First-principles data

monoclinic CuZr2 in C2/m, No. 12, (110) surface plane, 12.0 Å film / PBEsol / mean nearest-neighbour distance 2.621 Å / geometric slab thickness excluding atomic radii 11.01 Å / shortest interatomic distance 2.481 Å
tetragonal YSi2TaO8 in I-4, No. 82, neutral Si vacancy (site 1 of 2), 24-atom cell, from the pure elements / PBEsol / formation energy E_f 13.84 eV